Computed values

monoclinic Ba4BiI3 (P2/c)
functional: r²SCAN+rVV10
I 5p electron count per atom (filled states): 5.7
mean energy of the filled iodine 5p states measured from the Fermi level: -5.61 eV